Simulation summary

| Formula | Space group | Case | Theory | Computed E_g [eV] |
|---|---|---|---|---|
| Ta4ReWMnCr | Pmm2 | 1/1 superlattice | TM | 0.00 |
| PdNi3Ge2 | P4mm | - | r2SCAN | 0.00 |
| Ba3Sr3Sn2O2 | R-3m | 1/1 superlattice | BEEF-vdW | 0.00 |
| In4SbAs2P | Cm | 1/1 superlattice | PBEsol | 0.00 |